Compound; Symmetry; Functional; Remark; Result
AgAl5; P4/mmm; MACE-MPA-0 (machine-learned potential); -; volume 16.6 Å³/atom
Na2ZnSnSe3S; Cm; r²SCAN; doubtful; "mean electronic relative permittivity 4.799; long-wavelength refractive index (mean over directions) 2.191"